| Compound | Space group | Case | Theory | Remark | Result |
|---|---|---|---|---|---|
| WAl4 | #8 | -0.5% uniaxial strain along [001] | PBE | - | density of states within about 0.4 eV of the Fermi level 0.279 states/eV per atom |
| PdTeSe | #14 | +1.6% uniaxial strain along [001], other dimensions held | PBEsol | doubtful: this method may have relaxed the cell to another structure than the given one | density of states within about 0.4 eV of the Fermi level 0.583 states/eV per atom; energy relative to the unstrained cell 2.561 meV/atom; uniaxial stress, positive in tension 2.163 GPa |
| Hf8N5 | P-4m2 | +3.6% uniaxial strain along [001] | r2SCAN | - | density of states within about 0.4 eV of the Fermi level 0.413 states/eV per atom; uniaxial stress, positive in tension 9.702 GPa |
| Fe7Sn4 | #187 | - | PBE | - | density of states within about 0.4 eV of the Fermi level 0.880 states/eV per atom; spin polarisation near the Fermi level -48.74 %; largest spin moment on one atom 2.517 μB |
| TiTaC | #74 | - | PBE | - | density of states within about 0.4 eV of the Fermi level 0.624 states/eV per atom |
| CuIn2O4 | Fd-3m | - | PBEsol | - | density of states within about 0.4 eV of the Fermi level 0.525 states/eV per atom; spin polarisation near the Fermi level -69.14 %; shear modulus (Hill average) 38.92 GPa; Young's modulus (Hill average) 107.2 GPa; elastic constant C11 178.6 GPa; elastic constant C12 129.2 GPa |
| FePtPdNi | #25 | - | WC | - | density of states within about 0.4 eV of the Fermi level 0.962 states/eV per atom; spin polarisation near the Fermi level -51.17 %; largest spin moment on one atom 3.177 μB |
| AlB5As6 | #38 | - | rev-vdW-DF2 | doubtful | density of states within about 0.4 eV of the Fermi level 0.060 states/eV per atom |
| Pt7PdGeSi7 | Pm | - | r2SCAN | - | density of states within about 0.4 eV of the Fermi level 0.256 states/eV per atom |
| HfV3O8 | P-4m2 | - | PW91 | - | density of states within about 0.4 eV of the Fermi level 0.513 states/eV per atom; spin polarisation near the Fermi level 97.99 %; largest spin moment on one atom 1.112 μB |
| NbTi3Si8 | #25 | +2% uniaxial strain along [100] | rSCAN | doubtful: the average over energy may be far from the value at the Fermi level itself, and can even change the other way | density of states within about 0.4 eV of the Fermi level 0.311 states/eV per atom |
| MoSTe | #156 | +1% biaxial strain in the (0001) plane | PBE+D3(BJ) | - | density of states within about 0.4 eV of the Fermi level 0.110 states/eV per atom; energy relative to the unstrained cell 2.403 meV/atom; mean in-plane stress, positive in tension 2.030 GPa |